Simulation summary

WC predicts that LiNiP (space group P4/nmm) (in the unit cell of RhNiP) has a N(E) within ~0.2 eV of EF of 0.665 states/eV per atom.